formula & space group & theory & remark & lowest optical phonon at the zone centre (negative if imaginary) [cm⁻¹] \\
\hline
magnesium silver copper arsenide Mg2AgCuAs2 & P-4m2 & SevenNet-0 (machine-learned potential) & - & 49.16 \\
beryllium tin arsenide BeSnAs2 & R3m & BLYP+D3(BJ) & doubtful & 63.34 \\
InAl2P2As & P3m1 & PET-MAD-S 1.6 (machine-learned potential) & - & 60.35 \\
ordered Sc0.5In0.5N & R-3m & MACE-MPA-0 (machine-learned potential) & - & 93.11 \\